Calculated properties

compound & system & theory & remark & result \\
\hline
CH$_2$C(CH$_2$)NH$_2$ surface species on a CoSi$_2$(111) slab with silicon termination & - & r2SCAN+rVV10//rev-vdW-DF2 & the same calculation in rev-vdW-DF2 missed its lab check & ΔE$_f$ (vs. CH$_4$(g), NH$_3$(g), H$_2$(g)) 2.44 eV \\
NH$_2$ adsorbed on the Ir(211) surface precovered with 9.1 × 10^14 NH/cm² & surface cell area 1.09 nm² & rev-vdW-DF2 & this method missed its lab check on clean surfaces; the layer rearranges into a higher form than its reference, and a lower one may exist & formation energy relative to NH$_3$(g) and H$_2$(g) -0.16 eV; adsorption energy difference from the bare surface (positive if weaker) 1.14 eV \\